Relaxed structures from a DFT study of atomic Si adsorbed on Si-terminated C54-TiSi2(111) precovered with 8.8 Si per nm²

They can include metastable forms and reference structures, such as a clean host or a free molecule. Learned potentials proposed many of the starting structures, and made any amorphous part.

A slab (Si81Ti32), relaxed in rev-vdW-DF2 with the first 40 atoms held:
113
Lattice="13.9682 0 0 -5.9337 13.0041 0 0 0 22.5" pbc="T T F"
Si 10.981 0.555 6
Si 1.509 2.181 6
Si 6.006 3.806 6
Si 10.502 5.432 6
Si 1.03 7.057 6
Si 5.526 8.683 6
Si -3.946 10.308 6
Si 0.551 11.934 6
Si 8.08 1.548 6.934
Si -1.392 3.174 6.934
Si 3.104 4.799 6.934
Si 7.601 6.425 6.934
Si -1.871 8.05 6.934
Si 2.625 9.676 6.934
Si 7.122 11.301 6.934
Si -2.35 12.927 6.934
Ti 13.449 0.798 7.256
Ti 3.977 2.423 7.256
Ti 8.473 4.049 7.256
Ti -0.999 5.674 7.256
Ti 3.498 7.3 7.256
Ti 7.994 8.925 7.256
Ti -1.478 10.551 7.256
Ti 3.019 12.176 7.256
Ti 6.051 0.165 8.19
Ti 10.548 1.791 8.19
Ti 1.076 3.416 8.19
Ti 5.572 5.042 8.19
Ti 10.068 6.667 8.19
Ti 0.597 8.293 8.19
Ti 5.093 9.918 8.19
Ti -4.379 11.544 8.19
Si 1.948 1.04 8.512
Si 6.445 2.666 8.512
Si 10.941 4.291 8.512
Si 1.469 5.917 8.512
Si 5.965 7.542 8.512
Si -3.506 9.168 8.512
Si 0.99 10.793 8.512
Si 5.486 12.419 8.512
Si 8.513 0.432 9.435
Si 12.997 2.063 9.44
Si 3.542 3.677 9.419
Si 8.023 5.294 9.443
Si -1.435 6.941 9.416
Si 3.056 8.551 9.412
Si 7.534 10.191 9.445
Si -1.929 11.805 9.42
Si 4.318 1.295 9.707
Si 8.831 2.92 9.75
Si -0.646 4.548 9.692
Si 3.843 6.162 9.702
Si 8.331 7.775 9.696
Si -1.14 9.43 9.686
Si 3.358 11.054 9.701
Si 7.864 12.667 9.705
Si 10.898 0.667 10.571
Si 10.458 5.494 10.614
Si 1.431 2.25 10.667
Si 5.902 3.893 10.725
Si 0.943 7.122 10.662
Si 5.485 8.773 10.665
Si -4.047 10.372 10.662
Si 0.459 12.009 10.68
Ti 6.825 1.505 10.983
Ti 1.872 4.745 10.979
Ti 6.333 6.387 11.005
Ti -3.121 7.994 10.998
Ti 1.358 9.62 10.97
Ti -3.619 12.865 10.979
Ti 11.342 3.155 11.092
Ti 5.852 11.281 11.114
Ti 13.375 0.876 11.902
Ti 3.829 2.509 11.945
Ti -1.079 5.759 11.897
Ti 3.348 7.377 11.922
Ti 7.939 8.951 11.912
Ti -1.622 10.623 11.913
Ti 8.305 4.099 12.007
Ti 2.893 12.228 11.97
Si 3.75 9.853 12.065
Si 4.797 0.153 12.182
Si -0.144 3.414 12.158
Si 4.338 5.057 12.227
Si 8.952 6.622 12.172
Si -0.666 8.28 12.152
Si 8.336 11.52 12.202
Si 9.22 1.717 12.274
Si 11.116 0.047 12.973
Si 10.664 4.738 13.12
Si 5.737 7.773 13.126
Si 1.861 1.057 13.194
Si 6.239 2.614 13.178
Si 1.392 5.939 13.172
Si -3.593 9.19 13.21
Si 0.834 10.813 13.171
Si 7.108 0.396 13.52
Si 1.608 8.541 13.513
Si 6.471 10.163 13.514
Si 11.804 2.289 13.572
Si 2.124 3.67 13.589
Si 7.232 6.077 13.602
Si -2.639 7.009 13.611
Si -3.262 11.817 13.552
Si 4.353 11.045 14.126
Si 9.431 3.046 14.34
Si 4.517 3.884 14.325
Si 0.186 2.301 14.358
Si -0.277 7.131 14.367
Si 8.746 10.429 14.426
Si -0.842 12.023 14.356
Si 3.909 8.59 14.475
Si 7.196 4.063 14.847

A slab (Si81Ti32), relaxed in rev-vdW-DF2 with the first 40 atoms held:
113
Lattice="13.9682 0 0 -5.9337 13.0041 0 0 0 22.5" pbc="T T F"
Si 10.981 0.555 6
Si 1.509 2.181 6
Si 6.006 3.806 6
Si 10.502 5.432 6
Si 1.03 7.057 6
Si 5.526 8.683 6
Si -3.946 10.308 6
Si 0.551 11.934 6
Si 8.08 1.548 6.934
Si -1.392 3.174 6.934
Si 3.104 4.799 6.934
Si 7.601 6.425 6.934
Si -1.871 8.05 6.934
Si 2.625 9.676 6.934
Si 7.122 11.301 6.934
Si -2.35 12.927 6.934
Ti 13.449 0.798 7.256
Ti 3.977 2.423 7.256
Ti 8.473 4.049 7.256
Ti -0.999 5.674 7.256
Ti 3.498 7.3 7.256
Ti 7.994 8.925 7.256
Ti -1.478 10.551 7.256
Ti 3.019 12.176 7.256
Ti 6.051 0.165 8.19
Ti 10.548 1.791 8.19
Ti 1.076 3.416 8.19
Ti 5.572 5.042 8.19
Ti 10.068 6.667 8.19
Ti 0.597 8.293 8.19
Ti 5.093 9.918 8.19
Ti -4.379 11.544 8.19
Si 1.948 1.04 8.512
Si 6.445 2.666 8.512
Si 10.941 4.291 8.512
Si 1.469 5.917 8.512
Si 5.965 7.542 8.512
Si -3.506 9.168 8.512
Si 0.99 10.793 8.512
Si 5.486 12.419 8.512
Si 8.524 0.421 9.437
Si 13 2.069 9.438
Si 3.536 3.682 9.422
Si 8.036 5.286 9.434
Si -1.429 6.943 9.415
Si 3.054 8.549 9.429
Si 7.525 10.177 9.449
Si -1.935 11.809 9.425
Si 4.308 1.301 9.704
Si 8.836 2.91 9.74
Si -0.64 4.554 9.689
Si 3.852 6.162 9.719
Si 8.332 7.769 9.693
Si -1.141 9.431 9.691
Si 3.382 11.026 9.72
Si 7.849 12.657 9.695
Si 10.909 0.656 10.618
Si 10.469 5.502 10.602
Si 1.435 2.251 10.659
Si 5.92 3.885 10.715
Si 0.948 7.144 10.666
Si 5.458 8.737 10.726
Si -4.052 10.36 10.658
Si 0.463 12.014 10.652
Ti 6.82 1.493 10.987
Ti 1.857 4.757 10.98
Ti 6.355 6.362 10.996
Ti -3.107 7.997 11.001
Ti 1.346 9.656 10.965
Ti -3.643 12.86 10.984
Ti 11.345 3.164 11.084
Ti 5.843 11.253 11.126
Ti 13.39 0.863 11.886
Ti -1.071 5.77 11.888
Ti 3.344 7.365 11.94
Ti 7.93 8.92 11.913
Ti -1.633 10.634 11.915
Ti 2.91 12.23 11.93
Ti 3.83 2.495 11.963
Ti 8.341 4.098 11.982
Si -0.149 3.409 12.136
Si 3.722 9.83 12.147
Si 4.77 0.164 12.171
Si 4.317 5.032 12.214
Si 8.97 6.61 12.168
Si -0.592 8.313 12.203
Si 8.285 11.476 12.174
Si 9.267 1.707 12.251
Si 5.261 12.961 13.04
Si 10.681 4.783 13.105
Si 6.33 2.637 13.157
Si 1.386 6.022 13.166
Si 5.588 7.675 13.189
Si -3.627 9.142 13.217
Si 0.846 10.892 13.172
Si 1.923 1.032 13.263
Si 7.223 0.416 13.486
Si 11.817 2.235 13.531
Si 2.068 3.768 13.531
Si 1.68 8.641 13.541
Si -3.36 11.718 13.486
Si 7.216 6.078 13.552
Si -2.582 7.027 13.613
Si 6.351 9.969 13.553
Si 4.359 11.08 14.13
Si 0.201 2.317 14.339
Si 9.512 3.051 14.302
Si 4.509 3.832 14.415
Si -0.263 7.193 14.405
Si 8.677 10.376 14.39
Si -0.945 11.967 14.389
Si 4.083 1.377 14.457
Si 7.262 4.067 14.83

A slab (Si81Ti32), relaxed in rev-vdW-DF2 with the first 40 atoms held:
113
Lattice="13.9682 0 0 -5.9337 13.0041 0 0 0 22.5" pbc="T T F"
Si 10.981 0.555 6
Si 1.509 2.181 6
Si 6.006 3.806 6
Si 10.502 5.432 6
Si 1.03 7.057 6
Si 5.526 8.683 6
Si -3.946 10.308 6
Si 0.551 11.934 6
Si 8.08 1.548 6.934
Si -1.392 3.174 6.934
Si 3.104 4.799 6.934
Si 7.601 6.425 6.934
Si -1.871 8.05 6.934
Si 2.625 9.676 6.934
Si 7.122 11.301 6.934
Si -2.35 12.927 6.934
Ti 13.449 0.798 7.256
Ti 3.977 2.423 7.256
Ti 8.473 4.049 7.256
Ti -0.999 5.674 7.256
Ti 3.498 7.3 7.256
Ti 7.994 8.925 7.256
Ti -1.478 10.551 7.256
Ti 3.019 12.176 7.256
Ti 6.051 0.165 8.19
Ti 10.548 1.791 8.19
Ti 1.076 3.416 8.19
Ti 5.572 5.042 8.19
Ti 10.068 6.667 8.19
Ti 0.597 8.293 8.19
Ti 5.093 9.918 8.19
Ti -4.379 11.544 8.19
Si 1.948 1.04 8.512
Si 6.445 2.666 8.512
Si 10.941 4.291 8.512
Si 1.469 5.917 8.512
Si 5.965 7.542 8.512
Si -3.506 9.168 8.512
Si 0.99 10.793 8.512
Si 5.486 12.419 8.512
Si 8.516 0.415 9.439
Si 12.993 2.058 9.433
Si 3.535 3.679 9.419
Si 8.032 5.304 9.417
Si -1.428 6.937 9.418
Si 3.061 8.553 9.423
Si -1.927 11.802 9.415
Si 7.523 10.189 9.454
Si 4.315 1.296 9.704
Si 8.809 2.932 9.71
Si -0.635 4.545 9.692
Si 3.848 6.163 9.706
Si 8.338 7.78 9.69
Si -1.137 9.43 9.694
Si 3.379 11.043 9.728
Si 7.862 12.662 9.707
Si 10.485 5.498 10.602
Si 10.91 0.644 10.679
Si 1.432 2.239 10.666
Si 5.886 3.892 10.706
Si 0.949 7.13 10.668
Si 5.468 8.749 10.715
Si -4.042 10.361 10.668
Si 0.453 12.013 10.681
Ti 6.819 1.495 10.984
Ti 1.866 4.745 10.988
Ti 6.355 6.371 10.972
Ti -3.091 7.995 11.012
Ti 1.349 9.64 10.952
Ti -3.621 12.849 10.974
Ti 11.336 3.154 11.064
Ti 5.852 11.255 11.158
Ti 13.361 0.858 11.906
Ti 3.819 2.503 11.946
Ti -1.067 5.75 11.897
Ti 3.333 7.359 11.929
Ti 7.943 8.928 11.912
Ti -1.618 10.624 11.927
Ti 8.268 4.155 11.953
Ti 2.9 12.269 11.962
Si -0.136 3.394 12.147
Si 8.996 6.629 12.124
Si 3.72 9.838 12.115
Si 4.746 0.143 12.16
Si 9.216 1.821 12.152
Si 4.343 5.053 12.242
Si -0.585 8.292 12.197
Si 8.325 11.491 12.198
Si 6.233 2.615 13.138
Si 5.565 7.698 13.138
Si 1.855 1.037 13.184
Si 10.665 4.642 13.158
Si 1.405 5.965 13.19
Si -3.599 9.149 13.236
Si 0.842 10.826 13.166
Si 5.307 12.957 13.203
Si 11.891 2.333 13.506
Si 7.256 6.212 13.515
Si 1.703 8.608 13.544
Si 7.099 0.392 13.553
Si 2.07 3.668 13.555
Si -2.633 6.955 13.61
Si 6.37 9.927 13.572
Si -3.297 11.798 13.566
Si 4.365 10.984 14.156
Si 9.146 3.223 14.347
Si 4.5 3.817 14.328
Si -0.846 12.04 14.348
Si 0.205 2.274 14.402
Si -0.283 7.144 14.364
Si 8.683 10.365 14.379
Si 9.391 0.837 14.62
Si 7.037 4.232 14.738
